{"compound": "one adsorbed Sb atom on an Zn(0001) substrate", "method": "r2SCAN+rVV10", "distance to the nearest Zn atom (at its lowest site) [Å]": 2.62, "height above the clean surface's outermost atom (at its lowest site) [Å]": 2.11, "Bader charge (at its lowest site) [e]": -0.27, "magnitude of its Hirshfeld spin moment (at its lowest site) [μB]": 0.00}
{"compound": "a single Ru adatom on two layers of pseudomorphic Zn on Cu(100)", "method": "r2SCAN+rVV10", "remark": "a lower site may have been missed; probably depends on the cell's size; the added element's arrangement is assumed", "distance to the nearest Zn atom (at the easiest hop's saddle) [Å]": 2.46, "height above the clean surface's outermost atom (at the easiest hop's saddle) [Å]": 1.35, "Bader charge (at the easiest hop's saddle) [e]": -0.24, "magnitude of its Hirshfeld spin moment (at the easiest hop's saddle) [μB]": 1.90}